Simulation summary

With HSE, we obtain for a Ta dopant on an Al site in wurtzite aluminum nitride (+1 charge state, S = 1/2, symmetry close to Cs) a total net spin on aluminum atoms of 0.11 electrons, a total net spin on nitrogen atoms of 0.21 electrons and a total net spin on tantalum atoms of 0.68 electrons.